Computed values

Ti2TaVGe2 (space group P-4m2) by PBEsol (remark: without LO-TO splitting) => highest zone-center phonon 319 cm-1
NbW2C (space group Cmcm) by PBEsol => bulk modulus 308 GPa
MgY2Zn (space group P4/mmm) by HSE06 => calculated band gap 0.0 eV
In3GaP3Sb (space group Cm) by MACE-MPA-0 (machine-learned potential) (remark: without LO-TO splitting) => highest zone-center phonon 321 cm-1
Zr3Se4TeS (space group Cm) by optB88-vdW => volume 26 Å³/atom
tungstenite (tungsten disulfide) (space group P63/mmc), -3% uniaxial strain along [1-100] by PET-OMAD-S+D3(BJ) (machine-learned potential) => energy relative to the unstrained cell 12.06 meV/atom, uniaxial stress, positive in tension -7.917 GPa
Au2AgCoIn2 (space group P-4m2) by PBEsol (remark: not the ground state) => elastic constant C44 28.31 GPa, largest spin moment on one atom 1.704 μB
Y3Fe2Hg (space group P4/mmm) by PBEsol (remark: not the ground state) => lowest optical phonon at the zone centre (negative if imaginary) 49.89 cm⁻¹